{"compound": "pyridine adsorbed on Si(100)-(2×1), with one H on each dimer atom", "system": "molecular adsorption, coverage 0.85 nm⁻²", "method": "RPA+rSE@PBEsol//r2SCAN+rVV10", "remark": "not checked against measurements", "adsorption energy (negative if bound) [eV]": -0.31}
{"compound": "Rh(acac)3 adsorbed on Si-terminated MnP-type RhSi(011) (axes b < a < c)", "system": "acac: acetylacetonate", "method": "r2SCAN+rVV10//rev-vdW-DF2", "remark": "the same calculation in rev-vdW-DF2 missed its lab check", "adsorption energy (negative if bound) [eV]": -2.10, "formation energy (against Rh(s), CH4(g), H2O(g) and H2(g)) [eV]": 16.53}
{"compound": "HCl adsorbed on Si-terminated tetragonal MoSi2(112) precovered with 3.2 CH per nm²", "system": "slab cell with a surface area of 1.24 nm²", "method": "r2SCAN+rVV10//rev-vdW-DF2", "remark": "the same calculation in rev-vdW-DF2 missed its lab check on clean surfaces", "adsorption energy (negative if bound) [eV]": -0.30, "change in adsorption energy from the clean surface (positive if weaker) [eV]": -0.01}
{"compound": "O₂ adsorbed on Ru(0001) already carrying 2.0 CH₂CHCHCH₂ adsorbates per square nanometre", "system": "slab cell with a surface area of 1.02 nm²", "method": "r2SCAN+rVV10//rev-vdW-DF2", "remark": "the same calculation in rev-vdW-DF2 missed its lab check on clean surfaces; an adsorbed state may be short-lived", "adsorption energy (negative if bound) [eV]": -2.23}
{"compound": "O₂ on the (0001) face of β-Si₃N₄ with surface densities of 6.0 nm⁻² F and 6.0 nm⁻² NH", "system": "molecular adsorption, coverage 0.67 nm⁻²", "method": "ωB97M-V//r2SCAN+rVV10", "remark": "not checked against measurements", "adsorption energy (negative if bound) [eV]": -0.15}
{"compound": "BCl3 adsorbed on bare Ge(100), with buckled dimers (p(2×2))", "system": "coverage 0.78 per nm², intact", "method": "rev-vdW-DF2//r2SCAN+rVV10", "remark": "the same calculation in r2SCAN+rVV10 missed its lab check; partly dissociated, with a bond stretched by over 18%; at best metastable, as a reacted form is lower in r2SCAN+rVV10", "adsorption energy (negative if bound) [eV]": -0.80}
{"compound": "adsorbed B₂H₆ on the distorted bare c-TaN(100) surface", "system": "molecular adsorption, coverage 0.65 nm⁻²", "method": "RPBE", "remark": "the same calculation in r2SCAN+rVV10 missed its lab check; the thin slab distorts; the surface is metastable, as it has a lower form; at best metastable, as a reacted form is lower in r2SCAN+rVV10", "adsorption energy (negative if bound) [eV]": -0.02}
{"compound": "HMe-amd adsorbed on Si-terminated CoSi2(111)", "system": "HMe-amd: N,N'-dimethylacetamidine", "method": "r2SCAN+rVV10//rev-vdW-DF2", "remark": "the same calculation in rev-vdW-DF2 missed its lab check", "adsorption energy (negative if bound) [eV]": -1.74, "formation energy (against CH4(g), NH3(g) and H2(g)) [eV]": 3.41}